* KP3O8 (P-3): r2SCAN meta-GGA mean Bader charge (K) 0.91 e, mean Bader charge (P) 3.89 e, mean Bader charge (O) -1.57 e
* orthorhombic La2SeS (Pmmn): r²SCAN+rVV10 volume 26.7 Å³/atom